DFT results

Q: What does r²SCAN give for the N_i-O_i defect pair in elemental rhodium (#225) (108-site supercell, pair separation 2.30 Å, 1 common host neighbor, N coordinated by 4 Rh and O by 4 Rh) (remark: not checked against measurements)?
A: The E<sub>b</sub> (positive if bound) is -1.064 eV.

Q: What does rev-vdW-DF2 on r2SCAN+rVV10 geometries give for Al single atom + V_S(top) in free-standing 1H-MoS<sub>2</sub> monolayer (remark: the same calculation in r2SCAN+rVV10 missed its lab check)?
A: The E<sub>bind</sub> at the most favourable binding site, free-atom reference, positive when bound is 2.57 eV, the ΔE<sub>TS</sub> for atom permeation, referenced to the gas-phase atom is 1.60 eV, the lowest-energy-site energy with respect to an adatom on the pristine monolayer is -1.07 eV and the transition-state energy for passing through the sheet, relative to an adatom on the pristine sheet is 3.10 eV.

Task: estimate the HSE06+rVV10 on r2SCAN+rVV10 geometries result for isolated Zr atom on a suspended pristine 1T-TiS<sub>2</sub> monolayer (remark: the same calculation in r2SCAN+rVV10 missed its lab check).
Answer: E<sub>bind</sub> at the most favourable binding site, free-atom reference, positive when bound 6.17 eV and ΔE<sub>TS</sub> for atom permeation, referenced to the gas-phase atom -4.97 eV

Task: estimate the RPBE on r2SCAN+rVV10 geometries result for one Nb atom on suspended single-layer 1H-MoSe<sub>2</sub> with two vertically aligned Se vacancies, one per face (remark: the same calculation in r2SCAN+rVV10 missed its lab check).
Answer: E<sub>bind</sub> at the most favourable binding site, free-atom reference, positive when bound 4.90 eV, ΔE<sub>TS</sub> for atom permeation, referenced to the gas-phase atom -2.56 eV, lowest-energy-site energy with respect to an adatom on the pristine monolayer -3.20 eV and transition-state energy for passing through the sheet, relative to an adatom on the pristine sheet -0.86 eV

Task: estimate the r2SCAN+rVV10 result for one Ni atom on free-standing monolayer 1H-MoTe2 with O in place of one Te of the upper face (remark: this method missed its lab check).
Answer: E<sub>bind</sub> at the most favourable binding site, free-atom reference, positive when bound 3.41 eV, ΔE<sub>TS</sub> for atom permeation, referenced to the gas-phase atom -2.58 eV, formation energy at the most stable site, referenced to bulk Ni 1.44 eV and formation energy of the pass-through transition state, referenced to bulk Ni 2.26 eV

Q: What does r²SCAN give for the Ag_Cu-O_i pair in copper (#225) (108-site supercell, pair separation 2.26 Å, 4 common host neighbors, O coordinated by 5 Cu) (remark: not checked against measurements)?
A: The E<sub>b</sub> (positive if bound) is -0.254 eV.

Q: What does r2SCAN+rVV10 give for one Bi atom on free-standing monolayer 1H-MoS2 with a 21.8° tilt boundary of pentagons and heptagons, with Mo-Mo bonds (remark: this method missed its lab check)?
A: The E<sub>bind</sub> at the most favourable binding site, free-atom reference, positive when bound is 1.87 eV, the ΔE<sub>TS</sub> for atom permeation, referenced to the gas-phase atom is 1.94 eV, the formation energy at the most stable site, referenced to bulk Bi is 0.67 eV, the formation energy of the pass-through transition state, referenced to bulk Bi is 4.49 eV, the lowest-energy-site energy with respect to an adatom on the pristine monolayer is -1.55 eV and the transition-state energy for passing through the sheet, relative to an adatom on the pristine sheet is 2.27 eV.

Q: What does HSE06+rVV10 on r2SCAN+rVV10 geometries give for single indium adatom on a suspended pristine graphene membrane (remark: the same calculation in r2SCAN+rVV10 missed its lab check; may not be converged)?
A: The E<sub>bind</sub> at the most favourable binding site, free-atom reference, positive when bound is 0.94 eV and the ΔE<sub>TS</sub> for atom permeation, referenced to the gas-phase atom is 11.35 eV.